DFT results

With r2SCAN+rVV10, we obtain for rhombohedral KTe2Y (#166) a Te 5p-band center vs. VBM (occupied states) of -1.71 eV. With r2SCAN+U, we obtain for orthorhombic F5In2Mn (#60) a magnetic moment of 0.00 μB/atom. With r²SCAN, we obtain for orthorhombic AgLa3Sn2 (#62) a lanthanum 5d density of states at the Fermi energy per eV per lanthanum atom of 0.60, a lanthanum 4f density of states at the Fermi energy per eV per lanthanum atom of 0.051, a silver 4d density of states at the Fermi energy per eV per silver atom of 0.034, a tin 5s density of states at the Fermi energy per eV per tin atom of 0.006 and a tin 5p density of states at the Fermi energy per eV per tin atom of 0.13. Calculations on tetragonal O5Sb5Sm9 (#85) with r²SCAN yield a number of electrons in occupied 5d states per Sm atom of 1.8, a centre of gravity of the occupied Sm 5d states with respect to the Fermi energy of -3.89 eV, a number of electrons in occupied 5s states per Sb atom of 1.5, a centre of gravity of the occupied Sb 5s states with respect to the Fermi energy of -9.70 eV, a number of electrons in occupied 5p states per Sb atom of 3.9 and a centre of gravity of the occupied Sb 5p states with respect to the Fermi energy of -2.75 eV. With r2SCAN shifted to the HSE06 gap, we obtain for monoclinic KO3S2 (#9) a lowest photon energy with direct absorption coefficient α_dir ≥ 1 μm⁻¹ of 5.15 eV, a calculated onset–gap separation (E_onset − E_gap) of 0.04 eV, a lowest photon energy with direct absorption coefficient α_dir ≥ 10 μm⁻¹ of 5.39 eV, a direct absorption coefficient at 589 nm of 0.00 per μm and a theoretical maximum power conversion efficiency of a 0.5 μm thick solar cell from direct absorption of 0.0 %. Calculations on MnThSe3 (Cmcm) with r²SCAN yield an effective hole mass along the crystallographic c axis of 0.24 m0, a hole eff. mass (a direction) of 0.87 m0 and a hole eff. mass (b direction) of 1.5 m0. Calculations on As4Se2S3 (C2/c) with r2SCAN+rVV10 yield an E_hull of 93 meV/atom, a crystal binding energy relative to isolated atoms of 3.05 eV per atom and a density of 3.99 g/cm3. Calculations on Ca2MgNpO6 (P21/c) with r²SCAN yield an abs(m_spin) on Np (SOC) of 0.94 μB and a total spin moment (SOC included) of 0.95 μB per formula unit. With r²SCAN, we obtain for rhombohedral Ir3MnO12Rb2 (#166) a Drude plasma frequency of 1.89 eV, a root-mean-square Fermi velocity of 1.98 ×10⁵ m/s, a ρ0λ product of 30.6 ×10⁻¹⁶ Ω m², a minimum plasma frequency of 1.63 eV, an ωp,max of 2.01 eV and a ρ0λ along the best axis of 27.3 ×10⁻¹⁶ Ω m². With r²SCAN, we obtain for orthorhombic BiIrO8Y2 (#65) an energy separation to the next valence band of the same spin of 0.06 eV. With r²SCAN, we obtain for monoclinic Ba8Ge2P (#12) a DOS(EF) of 0.34 per eV per atom. Calculations on cubic C4Hf3Zr (#221) with r²SCAN yield a Drude plasma frequency of 3.27 eV, a root-mean-square Fermi velocity of 6.58 ×10⁵ m/s and a ρ0λ product of 32.5 ×10⁻¹⁶ Ω m².